DFT results

crystal & symmetry & system & theory & remark & result \\
\hline
LaPtSi$_2$ & Cmcm & neutral vacancy on the Si sublattice (VSi) (3-fold site), 32-atom cell & AM05 & - & electronic DOS in a window of about ±0.4 eV centered on the Fermi energy 0.389 states/eV per atom \\
Ru$_2$Rh$_2$Co$_3$ (11$\bar{2}$0) surface & R3m & 5.2 Å film & vdW-DF2 & doubtful: it includes the strain energy of another functional's geometry & surface energy σ 1.83 J/m^2 \\
BaBi$_2$F$_{12}$ & P$\bar{1}$ & O at the F position (OF) (site 4 of 6), 1 in 24 & LDA & - & net spin magnetization integrated over the cell 1 μB; largest on-site spin moment 0.930 μB \\
MgHf$_2$In$_3$ & P4/mmm & - & LAK & - & electronic DOS in a window of about ±0.4 eV centered on the Fermi energy 0.444 states/eV per atom \\
SrNiCuGa & R3m & Zn at the Cu position (ZnCu), 1 in 8 & r2SCAN+SOC & - & electronic DOS in a window of about ±0.4 eV centered on the Fermi energy 0.524 states/eV per atom \\
Zr$_2$PtPdCu$_2$In$_2$ & P$\bar{4}$m2 & Ni at the Cu position (NiCu) (site 1 of 2), 1 in 8 & HSE06 & - & electronic DOS in a window of about ±0.4 eV centered on the Fermi energy 0.339 states/eV per atom \\
Y$_4$SnSiS$_2$ & I$\bar{4}$m2 & - & HISS & - & S-wave velocity of the polycrystalline material 3.282 km s⁻¹; Debye temperature from elastic constants 371.8 K \\
TaPt$_2$ (001) surface & Pnma & 12.8 Å film & PBEsol & - & work function 4.23 eV \\
SnGeTeS$_3$ & P1 & - & PET-MAD-S 1.6+D3(BJ) (machine-learned potential) & - & bulk modulus B$_0$ 22 GPa \\
Y$_2$C$_3$N$_6$ & C2/m & Al at the C position (AlC) (site 1 of 2), 1 in 9 & LDA & doubtful: it includes the strain energy of another functional's geometry & energy of substitution 1.23 eV \\
MgYPt2Si2 & P-3m1 & - & MACE-MPA-0 (machine-learned potential) & - & formation energy -0.95 eV atom⁻¹ \\
ScGaAl & P$\bar{6}$m2 & Ge at the Ga position (GeGa), 1 in 12 & r2SCAN+SOC & - & electronic DOS in a window of about ±0.4 eV centered on the Fermi energy 0.339 states/eV per atom \\
TaIr$_2$RuSi$_2$ & I4mm & - & r2SCAN & - & G$_H$ 134.5 GPa; VRH-averaged elastic modulus E 349.3 GPa; excess enthalpy over a mechanical mixture of P4/mmm TaRu$_3$Si$_2$ and P4/mmm TaIr$_3$Si$_2$ -98.68 meV/atom; Poisson's ratio from the Hill-averaged bulk and shear moduli 0.299; polycrystalline longitudinal sound velocity 5.661 km s⁻¹; S-wave velocity of the polycrystalline material 3.032 km s⁻¹ \\
trigonal ordered Rb₀.₅K₂.₅P (11-20) & P3m1, trigonal & film thickness 11.3 Å & r2SCAN+D3(BJ)-ATM & - & computed direct band gap 0.279 eV \\
PtNi8 & I4/mmm & (100) surface, 7.5 Å film & r2SCAN & - & electronic DOS in a window of about ±0.2 eV centered on the Fermi energy 1.003 states/eV per atom; spin polarisation in the vicinity of the Fermi level -70.01 %; largest on-site spin moment 0.942 μB \\
Ga2Al3BN6 & R3 & Hg substituting for Ga (site 2 of 2), 1 in 8 & TASK & - & net spin magnetization integrated over the cell 1 μB; largest on-site spin moment 0.156 μB \\